Simulation summary

- pristine (100) surface of TiN, reaction [C2H3O2]* + MoO2Cl2 → Cl* + [C2H3O2]MoO2Cl* at a full inhibitor layer of acetic acid (bound by AcOH → C2H3O2* + ½ H2; 5.6 per nm²), 1.78 nm² cell, gas at 10 Pa: transition-state theory on r²SCAN+rVV10 (remark: not checked against measurements; from a constrained structure, not a true saddle; in the adsorbed product the ligand only bridges to the surface; with estimated vibrations) log10 of the back-reaction rate constant in s⁻¹ at 400 °C 10.5
- bare W(110), reaction nPrCOOH → C4H7O2* + H* (by C-H scission; nPrCOOH = butanoic acid), 1.13 nm² cell, gas at 10 Pa: transition-state theory on optB88-vdW//r²SCAN+rVV10 (remark: r2SCAN+rVV10 missed its lab check on sticking probabilities) log10 of the back-reaction rate constant in s⁻¹ at 250 °C 6.4, log10 of the fraction of impinging molecules that react at 250 °C 0.0
- amorphous Al2O3 film surface with an areal OH density of 7.2/nm², reaction [C2H5O]* + Hf(NMe2)4 → NMe2* + [C2H5O]Hf(NMe2)3 (Hf(NMe2)4 = tetrakis(dimethylamido)hafnium) at a full inhibitor layer of ethanol (bound by EtOH + OH* → C2H5O* + H2O; 5.4 per nm²), 1.11 nm² cell, gas at 10 Pa: transition-state theory on optB88-vdW//r²SCAN+rVV10 (remark: not checked against measurements; from a constrained structure, not a true saddle; in the adsorbed product the ligand only bridges to the surface; one patch of a glass that a learned potential made; the products lie above the transition state; the slab has a lower form; with estimated vibrations) log10 of the back-reaction rate constant in s⁻¹ at 250 °C 10.0
- amorphous HfO2 film surface with an areal OH density of 6.7/nm², reaction [C5H7O2]* + HfCp2Me2 → Me* + [C5H7O2]Hf(C5H5)2Me* (HfCp2Me2 = bis(cyclopentadienyl)dimethylhafnium) at a full inhibitor layer of acetylacetone (enol) (bound by Hacac + OH* → C5H7O2* + H2O; 3.3 per nm²), 1.19 nm² cell, gas at 10 Pa: transition-state theory on optB88-vdW//r²SCAN+rVV10 (remark: not checked against measurements; a higher saddle may lie on the way; a product has no bond to the surface, and might desorb; an unconfirmed saddle; one patch of a glass that a learned potential made; with estimated vibrations) log10 of the back-reaction rate constant in s⁻¹ at 250 °C 1.0
- clean Ru(0001) surface, reaction TiCl4 → TiCl4* (between the inhibitors) at a full inhibitor layer of butanethiol (bound by BuSH → C4H9S* + ½ H2; 5.7 per nm²), less one molecule per cell,, 1.57 nm² cell, gas at 10 Pa: transition-state theory on optB88-vdW//r²SCAN+rVV10 (remark: not checked against measurements; each molecule is taken to wait as the bound ion; from a constrained structure, not a true saddle; the inhibitors move aside, over an unknown barrier; the top may be a constrained point on the way into the layer; with estimated vibrations) log10 of the back-reaction rate constant in s⁻¹ at 250 °C -1.5, log10 of the fraction of impinging molecules that react at 250 °C -2.2
- amorphous SiO2 film surface with an areal OH density of 4.1/nm², reaction O-H* + MoOCl4 → O-MoOCl3* + HCl at a full inhibitor layer of bis(dimethylamino)dimethylsilane (bound by SiMe2(NMe2)2 + H* → SiC4H12N* + C2H7N; 2.1 per nm²), 1.45 nm² cell, gas at 10 Pa: transition-state theory on optB88-vdW//r²SCAN+rVV10 (remark: not checked against measurements; one patch of a glass that a learned potential made; the slab has a lower form; with estimated vibrations) log10 of the back-reaction rate constant in s⁻¹ at 400 °C 10.7, log10 of the fraction of impinging molecules that react at 400 °C -7.3